DFT results

Formula & System & Method & Remark & Result \\
\hline
an isolated pair of neutral Al and Ag atoms & lowest electronic state found, spin-unrestricted & scalar-relativistic ωB97M-V & unlike r2SCAN's & number of spin-up minus spin-down electrons with the atoms 1.4 Å apart 0.00 \\
isolated neutral Na–Mn atom pair & lowest state identified, spin-unrestricted SCF & scalar-relativistic MP2 & less sure, as one determinant describes the pair poorly; unlike r2SCAN's & number of spin-up minus spin-down electrons with the atoms 1.8 Å apart 6 \\
an isolated pair of neutral Ar and Ta atoms & lowest electronic state found, spin-unrestricted & scalar-relativistic ωB97M-V & unlike r2SCAN's & number of spin-up minus spin-down electrons with the atoms 2.2 Å apart 3 \\
atomic Mo (isolated, charge 0) & lowest-energy spin-unrestricted solution found & scalar-relativistic r2SCAN & - & net number of unpaired spins 6; highest occupied orbital energy -4.82 eV \\
isolated neutral Zn–Sr atom pair & lowest state identified, spin-unrestricted SCF & scalar-relativistic ωB97M-V & unlike r2SCAN's & number of spin-up minus spin-down electrons with the atoms 0.25 Å apart 0.00; number of spin-up minus spin-down electrons with the atoms 2.4 Å apart 0.00; number of spin-up minus spin-down electrons with the atoms 2.6 Å apart 0.00 \\
isolated neutral C–Ge atom pair & lowest state identified, spin-unrestricted SCF & scalar-relativistic MP2 & unlike r2SCAN's & number of spin-up minus spin-down electrons with the atoms 1.5 Å apart 0.00 \\
isolated neutral Ne–Ba atom pair & lowest state identified, spin-unrestricted SCF & scalar-relativistic r2SCAN & - & number of spin-up minus spin-down electrons with the atoms 0.6 Å apart 2; number of spin-up minus spin-down electrons with the atoms 0.7 Å apart 0.00; number of spin-up minus spin-down electrons with the atoms 0.8 Å apart 0.00; number of spin-up minus spin-down electrons with the atoms 0.9 Å apart 0.00; number of spin-up minus spin-down electrons with the atoms 1 Å apart 0.00; number of spin-up minus spin-down electrons with the atoms 1.1 Å apart 0.00 \\
isolated neutral Ag–I atom pair & lowest state identified, spin-unrestricted SCF & scalar-relativistic r2SCAN & - & number of spin-up minus spin-down electrons with the atoms 1 Å apart 0.00; number of spin-up minus spin-down electrons with the atoms 1.1 Å apart 0.00; number of spin-up minus spin-down electrons with the atoms 1.2 Å apart 0.00; number of spin-up minus spin-down electrons with the atoms 1.3 Å apart 0.00; number of spin-up minus spin-down electrons with the atoms 1.4 Å apart 0.00; number of spin-up minus spin-down electrons with the atoms 1.5 Å apart 0.00 \\
isolated neutral H–Cs atom pair & lowest state identified, spin-unrestricted SCF & scalar-relativistic r2SCAN & - & number of spin-up minus spin-down electrons with the atoms 0.9 Å apart 2; number of spin-up minus spin-down electrons with the atoms 1 Å apart 2; number of spin-up minus spin-down electrons with the atoms 1.1 Å apart 2; number of spin-up minus spin-down electrons with the atoms 1.2 Å apart 0.00; number of spin-up minus spin-down electrons with the atoms 1.3 Å apart 0.00; number of spin-up minus spin-down electrons with the atoms 1.4 Å apart 0.00 \\
isolated neutral Br–Y atom pair & lowest state identified, spin-unrestricted SCF & scalar-relativistic MP2 & less sure, as one determinant describes the pair poorly; unlike r2SCAN's & number of spin-up minus spin-down electrons with the atoms 1.2 Å apart 0.00 \\
isolated neutral F–Cl atom pair & lowest state identified, spin-unrestricted SCF & scalar-relativistic r2SCAN & - & number of spin-up minus spin-down electrons with the atoms 1 Å apart 0.00; number of spin-up minus spin-down electrons with the atoms 1.1 Å apart 0.00; number of spin-up minus spin-down electrons with the atoms 1.2 Å apart 0.00; number of spin-up minus spin-down electrons with the atoms 1.3 Å apart 0.00; number of spin-up minus spin-down electrons with the atoms 1.4 Å apart 0.00; number of spin-up minus spin-down electrons with the atoms 1.5 Å apart 0.00 \\
isolated neutral Ga–Tc atom pair & lowest state identified, spin-unrestricted SCF & scalar-relativistic r2SCAN & spin-contaminated, so the true ground state's may differ & number of spin-up minus spin-down electrons with the atoms 2.2 Å apart 4 \\